{"formula": "rhombohedral CdHgAsI", "sg": "R3m, No. 160", "xc": "PBEsol", "remark": "doubtful: it includes the strain energy of another functional's geometry", "enthalpy of formation [eV/atom]": -0.21}
{"formula": "tetragonal Ta2W2TiC5", "sg": "I4/mmm, No. 139", "xc": "AM05", "remark": "doubtful: it includes the strain energy of another functional's geometry", "enthalpy of formation [eV/atom]": -0.40}
{"formula": "rhombohedral BeHg3S3Se", "sg": "R3m, No. 160", "xc": "PET-OMAD-S (machine-learned potential)", "enthalpy of formation [eV/atom]": -0.30}
{"formula": "hP12-WB2", "sg": "P63/mmc, No. 194", "xc": "PW91", "remark": "doubtful: it includes the strain energy of another functional's geometry", "enthalpy of formation [eV/atom]": -0.32}
{"formula": "Ti2CCl2 MXene", "xc": "LDA", "remark": "doubtful: it includes the strain energy of another functional's geometry", "enthalpy of formation [eV/atom]": -1.59}
{"formula": "rhombohedral MgPbSSe", "sg": "R3m, No. 160", "xc": "SCAN", "remark": "doubtful: it includes the strain energy of another functional's geometry", "enthalpy of formation [eV/atom]": -1.02}
{"formula": "tetragonal BiGaAl2Sb4", "sg": "P-4m2, No. 115", "xc": "PET-OMat-S (machine-learned potential)", "enthalpy of formation [eV/atom]": 0.00}
{"formula": "monoclinic PtCu3Al8", "sg": "C2, No. 5", "xc": "optB88-vdW", "remark": "doubtful: it includes the strain energy of another functional's geometry", "enthalpy of formation [eV/atom]": -0.34}
{"formula": "orthorhombic Sr2HfTiO6", "sg": "Pmm2, No. 25", "xc": "r2SCAN", "remark": "doubtful: it includes the strain energy of another functional's geometry", "enthalpy of formation [eV/atom]": -3.58}
{"formula": "GeBiSbSe4", "sg": "Cm", "xc": "rev-vdW-DF2", "enthalpy of formation [eV/atom]": -0.29}
{"formula": "TiV3O8", "sg": "Cmmm", "xc": "PBE", "enthalpy of formation [eV/atom]": -2.51}
{"formula": "tetragonal CsHg4As3", "sg": "P4/mmm, No. 123", "xc": "LDA", "remark": "doubtful: it includes the strain energy of another functional's geometry", "enthalpy of formation [eV/atom]": -0.03}
{"formula": "monoclinic NiAs2", "sg": "C2/c, No. 15", "xc": "r2SCAN", "remark": "doubtful: it includes the strain energy of another functional's geometry", "enthalpy of formation [eV/atom]": -0.18}
{"formula": "MgMn3Te4", "sg": "P-4m2", "xc": "PBEsol", "enthalpy of formation [eV/atom]": -0.18}
{"formula": "trigonal YScO3", "sg": "P3m1, No. 156", "xc": "PBE", "enthalpy of formation [eV/atom]": -3.43}
{"formula": "cubic Si4Ge3C", "sg": "P-43m, No. 215", "xc": "PBE", "enthalpy of formation [eV/atom]": 0.23}
{"formula": "monoclinic Nb3AlC2N2", "sg": "Cm, No. 8", "xc": "LAK", "remark": "doubtful: it includes the strain energy of another functional's geometry", "enthalpy of formation [eV/atom]": -0.51}
{"formula": "tetragonal ZrTa2N3", "sg": "I4/mmm, No. 139", "xc": "PBE", "enthalpy of formation [eV/atom]": -1.12}
{"formula": "beta-V2N", "sg": "P-31m", "xc": "optB88-vdW", "remark": "doubtful: it includes the strain energy of another functional's geometry", "enthalpy of formation [eV/atom]": -1.09, "measured": "formation enthalpy -264.5 kJ/mol (298 K)"}
{"formula": "hexagonal HfMoN2", "sg": "P-6m2, No. 187", "xc": "optB88-vdW", "enthalpy of formation [eV/atom]": -1.04}
{"formula": "monoclinic Sc3NiBC3", "sg": "Cm, No. 8", "xc": "PBE", "enthalpy of formation [eV/atom]": -0.48}
{"formula": "orthorhombic Cs2HgSe2", "sg": "Pbam, No. 55", "xc": "PET-MAD-S 1.6+D3(BJ) (machine-learned potential)", "enthalpy of formation [eV/atom]": -1.06}
{"formula": "tetragonal Co4Hf4Ge7", "sg": "I4/mmm, No. 139", "xc": "PBE", "enthalpy of formation [eV/atom]": -0.55}
{"formula": "hexagonal MgIn2GeO6", "sg": "P-6m2, No. 187", "xc": "rSCAN", "remark": "doubtful: it includes the strain energy of another functional's geometry", "enthalpy of formation [eV/atom]": -1.95}
{"formula": "monoclinic ZnSnN2", "sg": "Pm, No. 6", "xc": "PET-OMat-S (machine-learned potential)", "enthalpy of formation [eV/atom]": 0.03}
{"formula": "rhombohedral Rb3Y2P3", "sg": "R-3m, No. 166", "xc": "PET-OMAD-S (machine-learned potential)", "enthalpy of formation [eV/atom]": -0.44}
{"formula": "In2MnSnTe4", "sg": "I-42m", "xc": "PET-OMat-S (machine-learned potential)", "enthalpy of formation [eV/atom]": -0.17}
{"formula": "Hf3ZrO8", "sg": "Pm-3m", "xc": "PBEsol", "enthalpy of formation [eV/atom]": -3.56}
{"formula": "PbCaH4", "sg": "Pmn21", "xc": "SevenNet-l3i5 (machine-learned potential)", "enthalpy of formation [eV/atom]": -0.01}
{"formula": "tetragonal La3Si2N3O4", "sg": "I-4m2, No. 119", "xc": "SevenNet-0 (machine-learned potential)", "enthalpy of formation [eV/atom]": -2.23}
{"formula": "ZrCrN2", "sg": "P-3m1", "xc": "MS2", "remark": "not the ground state; doubtful: it includes the strain energy of another functional's geometry", "enthalpy of formation [eV/atom]": -1.03}
{"formula": "trigonal Ge2S2SeTe", "sg": "P3m1, No. 156", "xc": "PBE+D3(BJ)", "enthalpy of formation [eV/atom]": -0.17}